Computed values

Task: estimate the r2SCAN+rVV10 result for Li2Ca5Hf10N16 in R-3m.
Answer: net magnetic moment 0.0 μB/atom

Task: estimate the r2SCAN+rVV10 with independent particles and HSE06's gap, at long wavelengths result for orthorhombic NaCuS in Pnma, orthorhombic.
Answer: long-wave birefringence by independent particles 0.424 and long-wave refractive index by independent particles 2.12

Q: What does HSE06 give for orthorhombic Li$_{2}$(BH$_{4}$)Br in Pna2$_{1}$, orthorhombic?
A: The calculated least direct gap is 7.27 eV.

Task: estimate the r2SCAN+rVV10 result for BaSr2Cd3Sb4 in I-42d.
Answer: density 6.24 g/cm³ and cohesive energy 2.87 eV/atom

Task: estimate the r2SCAN result for NbAs in I41md.
Answer: net magnetic moment 0.0 μB/atom

Q: What does HSE06 give for K2CdGe2F12 in R3m?
A: The calculated least direct gap is 6.66 eV.

Task: estimate the r2SCAN result for orthorhombic PbHfF$_{6}$ in Cmme, orthorhombic.
Answer: calculated band gap 5.7 eV

Task: estimate the r2SCAN, from the optical spectrum result for tetragonal LiY$_{2}$Si$_{2}$ in P4/mbm, tetragonal.
Answer: plasma energy of the free electrons 3.10 eV

Q: What does r2SCAN+rVV10 give for monoclinic Cs$_{2}$KBiBr$_{6}$ in P2$_{1}$/c, monoclinic?
A: The lowest optical vibration is 22 cm⁻¹ and the top vibration frequency is 181 cm⁻¹.

Task: estimate the PET-MAD, harmonic (on a structure that the potential relaxed and DFT didn't) result for tetragonal SrIr$_{2}$As$_{2}$ in I4/mmm, tetragonal.
Answer: lowest optical phonon at Γ (negative if imaginary) by a learned potential 85 cm⁻¹, highest phonon at Γ without the LO shift by a learned potential 255 cm⁻¹, lowest phonon among the waves that double the cell (negative if imaginary) by a learned potential -21 cm⁻¹, most imaginary phonon (negative, or 0 if there is none) by a learned potential -21 cm⁻¹ and top of the phonon spectrum by a learned potential 255 cm⁻¹

Task: estimate the derived from HSE06 and from r2SCAN's bands fitted to HSE06's (with spin-orbit coupling) result for Mg2SnO4 in P4122 (temperature: 300, bands: hse06, carriers: electrons, doping: 19).
Answer: calculated band gap with spin-orbit coupling 4.81 eV

Task: estimate the r2SCAN+rVV10 result for InAl2N3 in P63mc.
Answer: volume 12 Å³/atom

Task: estimate the r2SCAN, for the best-conducting or the mean polarisation result for SrPd2Cd2 in I4/mmm (wavelength: 633, thickness: 10).
Answer: energy of the lowest plasmon for the best-conducting or the mean polarisation 6.33 eV

Q: What does r2SCAN+rVV10 give for orthorhombic CsIO$_{2}$ in Amm2, orthorhombic?
A: The formation energy is -0.9 eV/atom.

Q: What does PBEsol, harmonic give for orthorhombic Hf$_{2}$ZrTiH$_{4}$ in Cmmm, orthorhombic (element: H)?
A: The lowest optical phonon at Γ (negative if imaginary) by PBEsol is 89 cm⁻¹, the highest phonon at Γ without the LO shift by PBEsol is 1385 cm⁻¹, the lowest phonon among the waves that double the cell (negative if imaginary) by PBEsol is 48 cm⁻¹, the most imaginary phonon (negative, or 0 if there is none) by PBEsol is 0 cm⁻¹, the top of the phonon spectrum by PBEsol is 1391 cm⁻¹ and the mean phonon frequency by PBEsol is 715 cm⁻¹.

Task: estimate the r2SCAN+rVV10 result for Pb3LaTe4 in Pm-3m.
Answer: formation energy -0.8 eV/atom